Sc6SnAs2Se3 [C2/m]; r2SCAN; volume: 21.4 Å^3/atom
Ag2Mo3OSe6 [P-62m]; r2SCAN; volume: 19.6 Å^3/atom
ScRhGe (scandium rhodium germanide) [P-62m]; r2SCAN; volume: 16.4 Å^3/atom
AgPtO3 (silver platinum oxide) [R-3]; r2SCAN; volume: 12.6 Å^3/atom
Ca-Ru-Sn compound Ca4RuSn [C2/c]; r2SCAN; volume: 29.3 Å^3/atom
ordered BaSn0.5Ge0.5 [Amm2]; r2SCAN; volume: 36.6 Å^3/atom
Y-Mg-Ag compound YMg10Ag2 [Fmmm]; r2SCAN; volume: 22.1 Å^3/atom
C16H17BrO4 [P2_1]; r²SCAN+rVV10; volume: 10.0 Å^3/atom
La-Ni-Zn compound La3Ni8Zn [R3m]; r2SCAN; volume: 15.2 Å^3/atom
Ni-Cu-Au compound NiCu2Au [I4/mmm]; r2SCAN; volume: 12.7 Å^3/atom
CeOF [R-3m]; r²SCAN+U; volume: 15.5 Å^3/atom
LiZn2F5 (lithium zinc fluoride) [Cmcm]; r2SCAN; volume: 12.1 Å^3/atom